DFT results

rev-vdW-DF2 predicts that the reaction Ru(dmbd)* + O* → Ru(CH3C(CH)C(CH2)CH3)* + OH* on Ru(0001) (dmbd: 2,3-dimethylbutadiene) (remark: this method missed its lab check) has an E_TS − E_IS, with the reactants adsorbed separately as the initial state of 1.68 eV.

optB88-vdW//rev-vdW-DF2 predicts that the reaction CH3CH2C(O)CHCHCCH* + O* → CH3CHC(O)CHCHCCH* + OH* on the Mo(110) surface (remark: the same calculation in rev-vdW-DF2 missed its lab check; the barrier may be too low, as DFT didn't follow the whole path) has an E_TS − E_IS, with the reactants adsorbed separately as the initial state of 1.63 eV.